DFT results

monoclinic TiPd2Te6 in C2/m, No. 12; r²SCAN+rVV10; L* value 76; redness (a*) 3; b* -3; C* 4